Calculated properties

Ni3Pb4 (space group C2/m); MACE-MPA-0 (machine-learned potential); wavenumber of the lowest-lying optical phonon at the Brillouin zone centre (negative if imaginary): 58.10 cm^-1
cubic ZrAg₃S₄ (space group #215); PBEsol; wavenumber of the lowest-lying optical phonon at the Brillouin zone centre (negative if imaginary): 40.55 cm^-1
rhombohedral CuCo₄NiGa₂ (space group #166); SevenNet-l3i5 (machine-learned potential); wavenumber of the lowest-lying optical phonon at the Brillouin zone centre (negative if imaginary): 98.26 cm^-1
RuAu3Al4 (space group P4/mmm); HSE06; wavenumber of the lowest-lying optical phonon at the Brillouin zone centre (negative if imaginary): -40.72 cm^-1